Cd3CoSe2S2 (Amm2, #38) by RPBE (remark: doubtful: it includes the strain energy of another functional's geometry) → mixing energy relative to Cd3CoS4 and Cd3CoSe4 in the Amm2 structure 5.233 meV atom⁻¹